When oxygen vacancy in 10:1:1 amorphous In-Ga-Zn oxide (In:Ga:Zn cation ratio) is calculated with HSE06 (relaxed in HSE06) (remark: a learned potential made the glass; not checked against measurements), the standard deviation across sites of the minimum activation energy for a single vacancy jump, in the +2 charge state is 0.26 eV.

We ran DFT (LDA) on polar o-Hf0.5Zr0.5O2 with 6.25% of the cations replaced by La and 1.56% of the O sites left vacant as compensation ((001) thin film, in-plane biaxial strain +1%, one Hf15Zr15La2O63 quasirandom supercell, homogeneous ferroelectric switching along the Pbcm path in which O²⁻ penetrates the cation planes) (remark: not checked against measurements) and found that its energy barrier to polarisation reversal, ΔE_b is 137.3 meV per formula unit, its relative energy of the reversed state (initial state = 0, dopants not redistributed) is 5.1 meV per formula unit and its P_s = ΔP/2 along the c axis is 66.0 μC/cm2.

When the reaction O-Hf(C5H5)(NMe2)2* + O3 → O-Hf(NMe2)2(C5H5O3)* (oxidant's insertion; following O-H* + HfCp(NMe2)3 → O-Hf(C5H5)(NMe2)2* + HNMe2; the grafted Hf is bonded to one O of the surface) on alpha-cristobalite SiO2 (101) surface, single silanol coverage 4.9 /nm² (1.63 nm² slab cell) is calculated with transition-state theory on rev-vdW-DF2//r2SCAN+rVV10 (remark: not checked against measurements; a lower path may exist; a spin crossing wasn't calculated; one determinant describes ozone poorly), the log10 of the number of barrier crossings per second per free site from the gas at 1 Torr, 100 °C is 2.9, the log10 of the number of barrier crossings per second per free site from the gas at 1 Torr, 200 °C is 2.5, the log10 of the number of barrier crossings per second per free site from the gas at 1 Torr, 300 °C is 2.2 and the log10 of the number of barrier crossings per second per free site from the gas at 1 Torr, 400 °C is 2.1.

We ran RPBE//rev-vdW-DF2 on the elementary step Al(CH3CH(CH2)CH3)3I* → Al(CH3CH(CH2)CH3)3* + I* over the Al–Sc-terminated (111) surface of Al3Sc (remark: an adsorbate has partly split) and found that its barrier height from the adsorbed reactant to the transition state is 0.06 eV.

When a Zn atom (with a share of the trapped electrons; neighbours O at 1.94 and 2.00 Å; nearest metal Zn at 2.43 Å; 2.22 Å from the defect) at an O vacancy holding one H (charge -1; as H on metal; the missing O was bonded to 4 Zn; nearest metals Zn at 1.7 Å, Zn at 2.1 Å, Zn at 2.2 Å, Zn at 2.7 Å and Ga at 3.1 Å) in amorphous Ga-Zn-O with Ga:Zn = 1:5 is calculated with LAK on r2SCAN geometries (remark: such values missed their lab check; a learned potential made the glass; it may ionize in a larger cell; metals trap two of the electrons, and in HSE06 such forms are almost never as stable as charge +1), the QCC C_Q for Zn-67 is 40.8 MHz and the asymmetry parameter η of the electric field gradient tensor is 0.33.

We ran rev-vdW-DF2 on the reaction of adsorbed CpTiCl3 with adsorbed AlCl2 to give adsorbed CpTiCl2 and AlCl3 on Al3Ti(110) with Al termination (remark: this method missed its lab check; the path may rise further; only an estimate, as no saddle converged) and found that its energy barrier measured from the isolated adsorbed reactants is 0.13 eV.

We ran CCSD(T)//ωB97X-D3(BJ) on the gas-phase insertion WF6 + SiCl2 → W(SiCl2F)F5 (remark: the same calculation in ωB97M-V missed its lab check on activation energies; its basis overbinds saddles with such heavy atoms, so the barrier is probably too low) and found that its enthalpic barrier at 298 K from infinitely separated reactants along the singlet reaction path is 49.4 kJ/mol.

We ran HISS on B on Si's site next to In on Si's site in diamond cubic Si in Fd-3m (net spin 0 μB at charge 0 and 1 μB at charge -1) (remark: the spin is unsure; such values missed their lab check) and found that its emission bandwidth at 0 K for electron capture by a center of charge 0 is 0.16 eV and its free-to-bound emission linewidth at 0 K (hole capture in charge state -1) is 0.10 eV.

We ran ωB97M-V//ωB97X-D3(BJ) on the gas-phase dissociation SiMe3(OPh) → SiMe3 + OPh (remark: not checked against measurements) and found that its D_0 is 4.41 eV.

We ran CCSD(T)//PBE0-D3(BJ) on the gas-phase reaction SiH2F2 → SiF2 + H2 (remark: not checked against measurements) and found that its Δ_rH(298 K) is 144.3 kJ/mol.

We ran ωB97M-V//ωB97X-D3(BJ) on the gas-phase dissociative ionization e⁻ + SiH3CH2SiH2Me → SiH2Me + CH2SiH3⁺ (rearranged) + 2 e⁻ (parent molecule: 1,3-disilabutane) (remark: not checked against measurements) and found that its thermochemical threshold at 0 K is 10.71 eV.

We ran hybrid DFT (HSE06) on the Na_Ga defect in zincblende GaP and found that its minimum stable charge state is -2 e.

We ran r2SCAN+rVV10 on monolayer MoS2, after replacing 11.5 S per nm² by F (1.40 nm² cell) and found that its number of severed backbonds in the slab cell is 0.0.

We ran r2SCAN-D4/SMD//B3LYP-D4 on the wet-etch reaction in which liquid water breaks the Ge-Ge bond of germanium modeled as a GeH(GeH3)(OH)-GeH3 cluster (neat H₂O, direct path not via an adduct, 3 added explicit H₂O) (remark: this method missed its lab check; ωB97M-V's barriers for Ge and SiGe are far above those from measured etch rates) and found that its overall free-energy barrier ΔG‡ (25 °C, largest climb from the reactants or any earlier minimum) is 136.6 kJ/mol and its log10(k_Eyring/s⁻¹) per bond at 25 °C in pure water is -11.1.

We ran ωB97M-V/SMD//B3LYP-D4 on the third intermediate in the aqueous cleavage of the Si-O bond of SiF3-OSi(OH)2F (a cluster model of SiO2) by HF2⁻ (3 further explicit waters, etchant at 1 mol/L, associative path; at this point: adduct) and found that its Wiberg bond order between the central Si and the leaving O is 0.36, its q_IAO(central Si) is 2.01 e and its IAO charge q(O) of the leaving atom is -0.87 e.

We ran DFT (r2SCAN) on Rh in Fm-3m ((110)[001] shear loading, all other σ_ij = 0) (remark: run without spin, though a magnetic state lies lower at the highest stress; past the first instability in r2SCAN) and found that its d(Rh–Rh) (most elongated Rh–Rh bond, shear strain γ = 31.5%) is 3.123 Å.

When gaseous IrCp(C2Me2)(CO)⁻ (doublet, rearranged, anion of: (2-butyne)(carbonyl)(cyclopentadienyl)iridium) is calculated with ωB97X-D3(BJ), the Ir-C distance (min.) is 1.853 Å.

We ran r2SCAN+rVV10 on the reaction Si-O + HF → Si-F + H-O of one molecule with one Si-O bond in organosilicate glass (SiCOH) with CH3/Si = 2/3 (Si27C18O45H54 model) (at the transition state for one 1.64 Å bond selected for low TS energy, attacked Si coordinated to 3 O and 1 C, leaving O to 2 Si at 127° to that bond) (remark: the glass is a bond-switching model) and found that its partial-Hessian imaginary frequency (remaining host atoms fixed) is 320 cm⁻¹, its distance of the departing oxygen atom from the attacked silicon atom is 1.80 Å, its Si(attacked)–F(molecule) distance is 1.99 Å, its d(F_molecule–H_transferred) is 1.32 Å and its internuclear distance r from the migrating H to the leaving-group O is 1.08 Å.

When a Zn atom (bonded to 4 O and 1 H; to 4 O without the defect; 1.87 Å from the defect) at interstitial H (charge -1; as H on metal; nearest metals In at 1.8 Å, Zn at 1.9 Å, In at 2.3 Å, Ga at 2.5 Å and Zn at 3.4 Å) in a-InGaZnO (In:Ga:Zn = 5:1:3) is calculated with DFT (r2SCAN) (remark: such values missed their lab check; a learned potential made the glass; usually not the lowest form at this charge; the sign means little, as η is near 1), the QCC C_Q for Zn-67 is -12.7 MHz and the asymmetry parameter η of the electric field gradient tensor is 0.98.

When one Fe atom on free-standing nanoporous graphene with a pore made by removing one carbon hexagon, its 6 rim atoms replaced by O (at its adsorption site) is calculated with r2SCAN+rVV10 (remark: this method missed its lab check), the vertical distance from the sheet midplane is 0.08 Å.

We ran rev-vdW-DF2 on Al(EtCp)Cl2 adsorbed on Al/Ir-terminated IrAl(110) and found that its Al–C bond length in the adsorbate is 2.16 Å and its length of the longest Al-Cl bond within the adsorbed species is 2.27 Å.

When gaseous V(OiPr)2⁻ (triplet, anion of: diisopropoxovanadium) is calculated with r2SCAN-D4//ωB97X-D3(BJ) (remark: the singlet is spin-contaminated, so the true gap is probably about twice this), the electronic energy of the singlet state with respect to the triplet state is 0.18 eV.

We ran r2SCAN+rVV10 on a surface Ru atom (bonded to H and 9 Ru, and to Si of the adsorbate; 1.2 Å below the adsorbate-free surface's top heavy atom) beside reacted SiH4 (split into SiH2 (on Ru) and 2 × H (on Ru)) on O-precovered Ru(0001) (0.25 ML, hcp sites, 2×2) (θ = 0.99 nm⁻²) (remark: other products may be lower) and found that its Ru-H bond distance is 1.70 Å, its lower end of the Ru–Ru bond-length range is 2.61 Å, its maximum Ru–Ru bond length is 2.77 Å and its length of the Ru-Si bond to the adsorbed species is 2.35 Å.

We ran r2SCAN on HSE06 geometries on the Y_Si defect in beta-Si3N4 (charge -2, spin 1/2, about Cs symmetry, nucleus: N with 2 Si at 1.62 to 1.65 Å and 1 Y at 2.11 Å, 2.11 Å from the atom with the most spin, mean of 2 alike) (remark: this charge is never the stable one; in a test radical the isotropic part was over 25% off the all-electron value) and found that its isotropic ¹⁴N hfcc is 11.6 MHz and its nitrogen-14 anisotropic hyperfine parameter (A∥ − a)/2 is 1.10 MHz.